Simulation summary

Compound; Symmetry; System; Method; Remark; Result
Ti3Si; Cmcm, no. 63; -; r²SCAN; doubtful: the cell's symmetry or starting geometry may have kept it from a lower structure; "cell parameter a 5.760 Å; unit-cell edge length b 9.543 Å; c-axis length 4.496 Å"
Cu6NbWTe8; P-4m2, no. 115; neutral Cu antisite on the Te site (next to 3 Cu and 1 W), 32-atom simulation cell, with respect to the elemental phases; SevenNet-0 (machine-learned potential); -; E_f 2.70 eV